Calculations on trigonal TiSnSi2O8 [P3m1] with DFT (PBE) yield a hole effective mass (harmonic mean over directions) of 1.721 m₀.